Computed values

As replacing Si at a Si dangling bond with two C and one N back bonds near the 4H-SiC(112̄0)/nitrided SiO₂ interface, 0.7 Å into the 4H-SiC from interface 2 by HISS (remark: one site in one model; not checked against measurements) => passivation reaction energy (negative if exothermic) exchanging atoms with grey As and Si (Fermi level at mid-gap of 4H-SiC) 0.34 eV